Simulation summary

tetragonal plutonium ditelluride (P4/nmm, tetragonal), (001) slab, slab thickness = 8.7 Å by PBEsol -> magnetic moment 1.7 μB per atom
tetragonal intermetallic Fe$_{2}$CoPt (I$\bar{4}$m2, tetragonal), (100) slab, slab thickness = 5.4 Å by HISS (remark: doubtful: the cells may be in different spin or electronic states, so their differences needn't come from the stated change) -> magnetic moment 2.3 μB per atom
monoclinic barium ruthenium cobalt oxide (BaRuCoO$_{5}$) (C2/c, monoclinic) by PBEsol (remark: doubtful) -> magnetic moment 0.2 μB per atom
Cs2RuF2I3Br (Fmm2) by HSE06 -> magnetic moment 0.2 μB per atom
tetragonal intermetallic FeCo$_{5}$Ni$_{2}$ (I4/mmm, tetragonal), (100) slab, slab thickness = 3.5 Å by WC -> magnetic moment 1.7 μB per atom
CrO4Ru (No. 65) by optB86b-vdW -> magnetic moment 0.3 μB per atom
tetragonal intermetallic MnGaAl$_{2}$ (I4/mmm, tetragonal) by PBEsol -> magnetic moment 0.5 μB per atom
rhombohedral sodium dysprosium selenide (NaDySe$_{2}$) (R$\bar{3}$m, rhombohedral) by SCAN+rVV10 -> magnetic moment 1.2 μB per atom
CrPd2Au6 (C2/m), (001) surface, 18.2 Å film by PBEsol (remark: not the ground state) -> magnetic moment 0.4 μB per atom
hexagonal intermetallic VPt$_{3}$ (P6$_{3}$/mmc, hexagonal), (0001) slab, slab thickness = 6.7 Å by r2SCAN -> magnetic moment 0.2 μB per atom
monoclinic intermetallic Co$_{2}$PdPtNi$_{5}$ (Cm, monoclinic) by LDA -> magnetic moment 0.8 μB per atom
TiTaO4, (010) film, about 11 Å thick (on the ordered crystal's own axes), with Se for the outermost O by HSE06 -> magnetic moment 0.2 μB per atom
tetragonal intermetallic Fe$_{2}$CoPd$_{3}$ (P4/mmm, tetragonal) by PBEsol -> magnetic moment 1.5 μB per atom
L12 Mn$_{3}$Sb (Pm$\bar{3}$m, cubic), (111) slab, slab thickness = 4.3 Å by rev-vdW-DF2 -> magnetic moment 2.4 μB per atom
L12 FePd$_{3}$ by PBEsol+SOC -> magnetic moment 1.1 μB per atom; vs experimental value: saturation moment per atom = 1.1 μB (Cu3Au type, atomically ordered, low temperature)
CoPt2Ni (I4/mmm) by HSE06 (remark: doubtful: the cells may be in different spin or electronic states, so their differences needn't come from the stated change) -> magnetic moment 1.0 μB per atom